First-principles data

gas-phase dissociative electron attachment e⁻ + WOF4(OMe2) → WOF3(OMe2)⁻ (as loosely held pieces) + F
functional: PBE0-D3(BJ)//ωB97X-D3(BJ)
remark: not checked against measurements; a ground state's spin is unsure
thermochemical threshold Eth(0 K): 3.57 eV

gas-phase dissociative electron attachment e⁻ + Si(NMe2)(OEt) → Si(OEt) + NMe2⁻
functional: CCSD(T)//ωB97X-D3(BJ)
remark: not checked against measurements
thermochemical threshold Eth(0 K): 3.50 eV